Simulation summary

Q: What does r2SCAN+rVV10 give for Mo-ended MoC(0001) with an Os(0001) overlayer?
A: The W_sep is 5.83 J/m^2, the work of adhesion (capped at twice the metal surface energy) is 5.83 J/m^2, the equilibrium contact angle is 53 deg and the interfacial spacing d is 2.27 Å.

Task: estimate the r2SCAN+rVV10 result for cubic CuBr(110) grown on tetragonal AlGaAs2(100) [zincblende (110)], lattice match 3.
Answer: W_sep 0.70 J/m^2, shortest interatomic distance across the interface 2.30 Å and potential step due to the interface dipole -0.15 eV

Q: What does r2SCAN+rVV10 with HSE06 band edges give for BaO(110) with a Ni(001) overlayer?
A: The Schottky barrier Φn is 0.72 eV.

Q: What does r²SCAN give for AlGaN2(10-10) contacted by PtSn?
A: The specific interface energy γi is 1.75 J/m^2.